Computed values

With DFT-r2SCAN, we obtain for Al2 As1 In2 N3 (space group Cm) (remark: without LO-TO splitting) a highest phonon wavenumber at q = 0 (without LO–TO splitting) of 677 1/cm.
With WC, we obtain for MgLaAuP2 (space group P3m1) a computed band gap Eg of 0.39 eV.
Calculations on platinum ditelluride (PtTe2) (space group I4/mmm) with DFT-HSE06 yield a N(E) within ~0.2 eV of EF of 0.563 states/eV per atom.
With DFT-PBEsol, we obtain for Ge3 Pb1 Si8 (space group P3m1) (remark: doubtful; metallic, and in good metals electrons carry most of the heat; the lattice part leaves out scattering by electrons, so may be too high) a mean phonon thermal conductivity κph at a temperature of 300 K of 15.87 W/m-K, a κL perpendicular to c at 300 K of 21.48 W/m-K and a c-axis lattice thermal conductivity at 300 K of 4.640 W/m-K.
Calculations on C6 Nb1 V1 W4 (space group P-6m2) with DFT-r2SCAN yield an electron-phonon resistivity at 300 K of 39.4 μΩ-cm.
Calculations on B1 Sc2 (space group R-3m) (on the lattice of Y2B) with DFT-PBEsol yield a N(E) within ~0.2 eV of EF of 1.024 states/eV per atom and an avg. Fermi velocity vF of 1.977 10⁵ m/s.
Calculations on Ag2 Al1 Pd2 (space group I4/mmm) with EAM (force field) (remark: doubtful: it relaxed to a cell whose proportions differ from the given one's by over 8%) yield a bulk modulus B of 126 GPa.
With PET-MAD-S 1.6 (machine-learned potential), we obtain for ordered CsCl0.2I0.8 (space group Immm) a bulk modulus B of 9 GPa.
With MACE-MPA-0 (machine-learned potential), we obtain for Ge2 Sn1 (space group Imm2) an E_f of 0.03 eV/atom.
Calculations on Ag2 Eu1 Ga1 Ge1 (space group I4mm) with DFT-PBEsol yield an E_f of -0.42 eV/atom.
Calculations on L12 TaRh3 (space group Pm-3m) (-1.2% uniaxial strain along [001]) with HISS+SOC yield a computed band gap Eg of 0.00 eV.
Calculations on Mn1 Ta1 Ti2 V1 (space group Fmm2) with BLYP (remark: doubtful: it includes the strain energy of another functional's geometry) yield an E_mix (ref. Ti2V2Mn and Ti2Ta2Mn, both I4/mmm) of 23.27 meV per atom.